First-principles data

[DFT-r2SCAN] AcCsSiO4 in P2_12_12_1: net moment = 0.00 μB per atom
[DFT-r2SCAN] CuGe2P3 in Imm2: net moment = 0.00 μB per atom
[DFT-r2SCAN] W6BeO12 in P1: net moment = 0.00 μB per atom
[DFT-r2SCAN] SnInCu2Sr in P4/nmm: net moment = 0.00 μB per atom